Calculated properties

[GLLB-SC] Ga5AlP6 (P3m1), +1% uniaxial strain along [1-100], other dimensions held: hole effective mass (harmonic mean over directions) = 0.306 m₀
[GGA-PBE] Mg2AsI (R3m) (remark: doubtful): hole effective mass (harmonic mean over directions) = 0.327 m₀
[GGA-PBEsol] Ga4Al2P5Sb (Cm), +1.6% biaxial strain in the (010) plane, other dimensions held: hole effective mass (harmonic mean over directions) = 0.184 m₀, strain energy per atom = 6.026 meV per atom, average in-plane normal stress (+ tensile, − compressive) = 2.853 GPa
[WC] ordered Na0.5Li0.5ScO2 (C2/m) (remark: doubtful): hole effective mass (harmonic mean over directions) = 1.019 m₀